DFT results

| Crystal | Space group | Functional | Remark | Result |
|---|---|---|---|---|
| zinc beryllium oxide (Zn2BeO3) | Cmc21 | GGA-PBE | - | enthalpy of formation -1.8 eV atom⁻¹ |
| lithium iron sulfide (Li2Fe5S8) | C2/m | r²SCAN | - | enthalpy of formation -0.6 eV atom⁻¹ |
| iron nickel carbide (FeNi3C) | Pm-3m | r²SCAN | - | magnetic moment per atom 0.9 μB/atom |
| lithium molybdenum fluoride (LiMoF4) | Pbcn | r2SCAN+U | - | cell volume per atom 11 A^3/atom |
| MgMnS2 | Pnnm | HSE | - | calculated band gap 2.9 eV |
| AcZn2GeSi | I4mm | DFT-LDA | - | enthalpy of formation -0.4 eV atom⁻¹ |
| scandium nickel boride (ScNi4B) | P6/mmm | GGA-PBE | - | calculated band gap 0.0 eV |
| LaLuSe3 | Cmcm | r2SCANh | - | magnetic moment per atom 0.0 μB/atom |
| ScVWO7 | R3m | r²SCAN | - | enthalpy of formation -2.8 eV atom⁻¹ |
| cesium indium selenide (CsInSe2) | Immm | r2SCANh | - | magnetic moment per atom 0.0 μB/atom |
| rubidium potassium oxide (RbKO) | F-43m | AFQMC on cohesion (against r2SCAN+rVV10) | - | AFQMC correction to the cohesive energy -0.10 eV atom⁻¹ |
| Sr-Ca-Sn compound SrCaSn | F-43m | r²SCAN | - | enthalpy of formation -0.7 eV atom⁻¹ |
| CsCl-type RbBr | - | r2SCAN0 | - | magnetic moment per atom 0.0 μB/atom |
| sodium aluminum phosphide (Na3Al3P4) | P-43m | r2SCANh | - | magnetic moment per atom 0.0 μB/atom |
| Cr2SiO4 | Fddd | spin-polarised G0W0@r2SCAN | - | G0W0 quasiparticle energy of the lowest unoccupied d level measured from EC (r2SCAN start) 0.00 eV |
| Ba6Ho3AlO12 | R-3 | HSE | 4f levels left out | calculated smallest direct band-gap energy Eg,dir 4.97 eV |